Compound & Space group & Case & Method & Volume per atom [A^3/atom] \\
\hline
tetragonal Bi$_2$AlGa & P-4m2, no. 115 & uniaxial [001] strain of -2% & LDA & 30.5 \\
orthorhombic MoW$_3$Se$_8$ & Pmm2, no. 25 & (010) in-plane biaxial strain of +1% & PBE+D3(BJ) & 20.1 \\